Calculated properties

compound & symmetry & case & functional & result \\
\hline
TaTi$_{2}$N$_{3}$ & #155 & - & MS-B86bl & density of states N(E) averaged over approximately E$_{F}$ ± 0.2 eV 0.764 states/eV per atom \\
In2Se & P-3m1 & -1.5% biaxial strain in the (11-20) plane, other dimensions held & hybrid DFT (HSE06) & density of states N(E) averaged over approximately E$_{F}$ ± 0.2 eV 0.266 states/eV per atom; mean Fermi velocity ⟨v$_{F}$⟩ 8.904 10⁵ m/s; strain energy E$_{s}$ 2.961 meV atom⁻¹; avg. in-plane stress (+ = tension) -1.227 GPa \\
Mg2AuCu & P4/mmm & on the lattice of Mg2AuAg & hybrid DFT (HSE06) & density of states N(E) averaged over approximately E$_{F}$ ± 0.2 eV 0.261 states/eV per atom; mean Fermi velocity ⟨v$_{F}$⟩ 12.24 10⁵ m/s \\
Ti$_{4}$CO & #10 & - & DFT (r2SCAN) & density of states N(E) averaged over approximately E$_{F}$ ± 0.2 eV 0.822 states/eV per atom \\